r2SCAN-L gives MgCd$_2$Zn$_2$O$_5$ [Cm, #8] a calculated electronic band gap of 0.64 eV.
rev-vdW-DF2 predicts that platinum(IV) selenide [R-3m, #166] has a Voigt–Reuss–Hill shear modulus of 18.68 GPa, a Young's modulus E in the Hill approximation of 48.42 GPa, a C$_{11}$ of 129.5 GPa, a C$_{12}$ of 45.44 GPa and a C$_{13}$ of 15.44 GPa.